Computed values

compound & symmetry & theory & result \\
\hline
CoPtSe$_4$ & P1 & GGA-PBEsol & density of electronic states g(E) within roughly 0.4 eV on either side of the Fermi level 0.468 states/eV per atom \\
CaMgSe$_2$ & Amm2 & MS1 & direction-averaged hole mass m$_h$ (harmonic mean) 0.477 m₀ \\